Simulation summary

A free-standing 1.27 nm diameter [100] nanowire of CoAl in Pm-3m (32 atoms per repeat, as Al16Co16) was studied in r2SCAN on rescaled PBEsol geometries (remark: another spin state competes), where its highest atom-resolved magnetic moment equals 1.74 μ_B, its lowest site magnetic moment (largest moment taken as positive) equals -0.85 μ_B and its net total of the atom-resolved magnetic moments (32-atom cell) equals 5.08 μ_B.

A substrate-free layer, 0.88 nm thick, parallel to the (100) plane of cubic CoSi in P213 (16 atomic layers, both surfaces Co/Si-terminated and cleaved 0.87 Å above the next Co/Si layer) was studied in r²SCAN (remark: magnetic here, unlike the bulk, perhaps spuriously; functionals differ widely on its moments), where its highest atom-resolved magnetic moment equals 1.01 μ_B, its lowest site magnetic moment (largest moment taken as positive) equals -0.67 μ_B and its net total of the atom-resolved magnetic moments (16-atom cell) equals 0.92 μ_B.

Within r²SCAN, cleavage through a sheet of Ge on Si sites in the (111) plane of Si in Fd-3m (1.95 Ge per nm² or 1 per 4 primitive cells of the plane, neutral cell, cut between atomic planes 2.36 Å apart) is found to have a largest magnetic moment on any atom after rigid separation by 1.4 Å of 0.12 μ_B, a largest magnetic moment on any atom after rigid separation by 2.2 Å of 0.29 μ_B and a maximum atomic moment m_max in the large-separation limit of rigid cleavage of 0.31 μ_B.

Within RPBE on rescaled r2SCAN geometries, a substrate-free layer, 2.32 nm thick, parallel to the (110) plane of cubic RuAl in Pm-3m (11 ML thick) (remark: functionals differ widely on its moments) is found to have a highest atom-resolved magnetic moment of 0.00 μ_B.

Within PBEsol, cleavage fracture on a (0001) plane decorated with Te_Co substitutional defects in hexagonal Co in P63/mmc (Te areal density 4.78 nm⁻², i.e. 1 per 4 in-plane primitive cells, uncharged cell, interlayer spacing 1.98 Å at the cut) is found to have a largest magnetic moment on any atom after rigid separation by 2.2 Å of 1.78 μ_B and a maximum atomic moment m_max in the large-separation limit of rigid cleavage of 1.78 μ_B.

Within PBEsol on rescaled r2SCAN geometries, a substrate-free layer, 1.26 nm thick, parallel to the (10-10) plane of hexagonal WC in P-6m2 (asymmetric slab of 10 atomic layers, C-terminated top surface) (remark: functionals differ widely on its moments) is found to have a highest atom-resolved magnetic moment of 0.00 μ_B.

Within r²SCAN, a substrate-free layer, 0.8 nm thick, parallel to the (0001) plane of hexagonal MoP in P-6m2 (5 atomic planes, top and bottom surfaces terminated by molybdenum) (remark: magnetic here, unlike the bulk, perhaps spuriously; functionals differ widely on its moments) is found to have a highest atom-resolved magnetic moment of 0.29 μ_B, a lowest site magnetic moment (largest moment taken as positive) of -0.02 μ_B and a net total of the atom-resolved magnetic moments (5-atom cell) of 0.77 μ_B.

A substrate-free layer, 0.7 nm thick, parallel to the (10-10) plane of hexagonal Ru in P63/mmc (6 atomic layers thick, both surfaces Ru-terminated and cut 0.78 Å above the subsurface layer, top surface covered by an ordered F overlayer of 8.7 atoms nm⁻²) was studied in PBEsol on rescaled r2SCAN geometries (remark: functionals differ widely on its moments), where its highest atom-resolved magnetic moment equals 0.09 μ_B, its lowest site magnetic moment (largest moment taken as positive) equals 0.00 μ_B and its net total of the atom-resolved magnetic moments (7-atom cell) equals 0.13 μ_B.

Within PBEsol on rescaled r2SCAN geometries, an unsupported nanowire of diameter 0.81 nm with its axis along [2-1-10], made of hexagonal Os in P63/mmc (10 atoms per unit cell) (remark: functionals differ widely on its moments; its moments gain little, and may vanish with more k-points) is found to have a highest atom-resolved magnetic moment of 0.00 μ_B.

Within r2SCAN on rescaled PBEsol geometries, an unsupported nanowire of diameter 0.46 nm with its axis along [110], made of cubic Pt in Fm-3m (3 atoms per unit cell) (remark: functionals differ widely on its moments; its moments gain little, and may vanish with more k-points; another spin state competes) is found to have a highest atom-resolved magnetic moment of 0.75 μ_B, a lowest site magnetic moment (largest moment taken as positive) of 0.56 μ_B and a net total of the atom-resolved magnetic moments (3-atom cell) of 2.06 μ_B.

An unsupported nanowire of diameter 0.43 nm with its axis along [110], made of tetragonal TaAs in I41md (4-atom Ta2As2 repeat unit) was studied in PBEsol on rescaled r2SCAN geometries, where its highest atom-resolved magnetic moment equals 0.63 μ_B, its lowest site magnetic moment (largest moment taken as positive) equals -0.63 μ_B and its net total of the atom-resolved magnetic moments (4-atom cell) equals 0.00 μ_B.

Within r²SCAN, cleavage along the (001) plane of tetragonal TiAl in P4/mmm (L10, fracture between atomic planes spaced 2.03 Å apart, exposing Ti on one face and Al on the other) (remark: r2SCAN probably overstates the clean faces' magnetism) is found to have a largest magnetic moment on any atom after rigid separation by 2.6 Å of 0.79 μ_B, a largest magnetic moment on any atom after rigid separation by 3.6 Å of 0.87 μ_B and a maximum atomic moment m_max in the large-separation limit of rigid cleavage of 0.87 μ_B.